Ba2SrRhO6 (Fm-3m) | r²SCAN | average on-site plus induced spin moment μ$_s$ per Rh: 2.87 μ_B
Na$_2$PuTiSe$_4$ (P2/m) | r²SCAN | absolute local spin moment on Pu including SOC: 4.43 μ_B | absolute local spin moment on Ti including SOC: 1.08 μ_B | total spin moment (SOC included): 5.84 μB per formula unit
Ni$_4$ZnAl$_5$ (P4/mmm) | r²SCAN | Ni-3d N(E$_F$) per eV per Ni atom: 0.34 | Zn-3d N(E$_F$) per eV per Zn atom: 0.011 | Al-3p N(E$_F$) per eV per Al atom: 0.20
HfS (hafnium monosulfide) (I4$_1$md) | r²SCAN | electron band mass: 0.34 m_0
CuMgF$_4$ (I4/mcm) | r2SCAN shifted to the HSE06 gap | optical absorption edge at 1 μm⁻¹ (direct transitions only): 5.94 eV | calculated absorption onset energy minus bandgap: 0.55 eV | optical absorption edge at 10 μm⁻¹ (direct transitions only): 5.97 eV | α$_{direct}$ at λ = 589 nm: 0.00 per μm | ideal solar cell efficiency η (thickness L = 0.5 μm, direct absorption): 0.0 %
TaMoIr$_6$ (P4/mmm) | r²SCAN | V$_{zz}$ at the Ta nucleus: -0.69 ×10²¹ V/m² | η of the EFG at Ta: 0.00 | absolute value of the nuclear quadrupole coupling constant of tantalum: 52.9 MHz | maximum tantalum nuclear quadrupole resonance (NQR) frequency: 11.3 MHz | V$_{zz}$ at the Mo nucleus: 0.28 ×10²¹ V/m² | η of the EFG at Mo: 0.00
NbAuAl (P$\bar{6}$m2) | r²SCAN | absolute value of the nuclear quadrupole coupling constant of aluminum: 7.58 MHz | maximum aluminum nuclear quadrupole resonance (NQR) frequency: 2.27 MHz
rhombohedral La2 O12 Ra4 Ru1 Sb1 (#166), antimony-121 Mössbauer spectra | r²SCAN | Sb IS vs. InSb: 8.01 mm/s | quadrupolar coupling constant at the Sb nucleus: 0.07 mm/s | V$_{zz}$ at the Sb nucleus: -0.161 ×10²¹ V/m² | η of the EFG at Sb: 0.19
Ni$_2$ScGeO$_6$ (P1) | r2SCAN+U | dE_g/dP: 0.4 meV/GPa | calculated band-gap deformation potential dE_g/d ln V: -0.07 eV | calculated dE_g^dir/d ln V: -0.42 eV | fractional change in magnetic moment per fractional change in volume: 0.55 | bulk modulus B: 204 GPa
Mg5Au2Ge (Pbam) | r²SCAN | reflectivity at 450 nm: 66 % | reflectivity at 550 nm: 67 % | reflectivity at 633 nm: 68 % | reflectivity at 650 nm: 69 %
Ti$_2$Pt$_3$Zn (C2/m) | r²SCAN | net magnetization: 0.00 μB/atom
K$_2$NiRh$_2$O$_6$ (C2/m) | r2SCAN+U | distance between the nearest rhodium and oxygen atoms: 2.00 Å | distance between the nearest nickel and oxygen atoms: 2.05 Å | distance between the nearest potassium and oxygen atoms: 2.66 Å